Calculated properties

Q: What does r²SCAN+rVV10 give for H2 adsorbed on amorphous Si3N4 with 4.3 NH2 and 4.3 NH per nm², carrying the product of CoCp(CO)2 → Co(C5H5)(CO)* + CO (1.16 nm² cell) (remark: one patch of a glass that a learned potential made; the precursor's own reaction is doubtful; the slab has a lower form)?
A: The closest H···Co contact, H of the molecule to Co of the surface is 3.05 Å and the adsorbate net charge from Bader analysis is -0.02 e.